DFT results

compound & case & functional & remark & lower limit of log10 of the uptake rate on Mo(110) over that on SiO2 (250 °C) & lower limit of log10 of the uptake rate on Mo(110) over that on SiO2 (350 °C) & upper limit of log10 of the uptake rate on Mo(110) over that on SiO2 (250 °C) & upper limit of log10 of the uptake rate on Mo(110) over that on SiO2 (350 °C) \\
\hline
pristine Mo(110) compared to a-SiO$_{2}$ with a surface OH density of 4.1 per nm² & initial uptake of tricarbonyl(trimethylenemethane)ruthenium after the inhibitor 3-hexyne (100 Pa; a full layer wherever it stays), P$_{prec}$ = 10 Pa & transition-state theory on optB88-vdW//r²SCAN+rVV10 (no better than guessing on published processes) & r2SCAN+rVV10 missed its lab check on sticking probabilities; first steps on ideal surfaces, not a film's selectivity; one patch of a glass that a learned potential made; the limits are for a further step that takes 1 s or no time; the reference surface relaxed to a lower form; the slab has a lower form; this approach missed its lab check on selectivity; uptake on Mo(110) is rough & -13.7 & -11.7 & -11.5 & -7.8 \\